| crystal | case | functional | remark | result |
|---|---|---|---|---|
| conversion of surface-bound cyclo[CH(O)CH₂CH₂CHCHCH] to cyclo[CCH(O)CH₂CH₂CHCH] by O adatoms, with OH* as co-product, on Ru(101̄1) | - | rev-vdW-DF2 | not checked against measurements | reaction energy E_rxn, non-interacting separate adsorbates 0.31 eV |
| amorphous Al₂O₃ layer between (110)-oriented molybdenum electrodes with an additional 6.2 oxygen atoms per square nanometre | model's only Mo atom bonded to nine Mo in the electrode in a stack | PBEsol on r2SCAN geometries | atoms' shifts narrowly missed their lab check; one small model of the interface; the stack has a lower, rebuilt form | initial-state Mo 3d core-level shift relative to the average line inside the electrode -0.12 eV |
| pristine W(110) | C atom (bonded to H, 2 C and Ru, and to W of the surface) of intact adsorbed RuCp2, adsorbate coverage of 0.88 per nm² | r2SCAN ΔSCF on r2SCAN+rVV10 geometries | its lab check passed, but had no case like this; partly dissociated, with a bond stretched by over 18% | C 1s core-level binding energy relative to EF (calibrated against one experimental peak) 284.58 eV |
| α-cristobalite SiO₂(101) surface with 4.9 single silanol groups per nm² | band of the bend of CH bonded to two C and Ru (mixed with the C-C stretch of CH bonded to two C and Ru; the 4th highest in wavenumber of 5 such; 2 modes per cell) at the reacting site after the step O-H* + RuCp2 → O-Ru(C5H5)* + CpH, in-plane cell area of 1.6 nm² | r2SCAN+rVV10 | such values missed their lab check in r2SCAN+rVV10; the product may have lower forms | harmonic vibrational frequency (intensity-weighted average) 990 cm^-1; harmonic wavenumber ν̃ of the deuterated analogue (D instead of H) 767 cm^-1 |